Simulation summary

1. InCuO (space group Cmme): MACE-MPA-0 (machine-learned potential) atomic volume 17.7 Å³ per atom